Simulation summary

orthorhombic Y₃ScSb₃Te (Amm2) by HSE06 (remark: doubtful: it includes the strain energy of another functional's geometry) → energy of mixing from Sc4Sb3Te and Y4Sb3Te in the Cmmm structure 12.97 meV/atom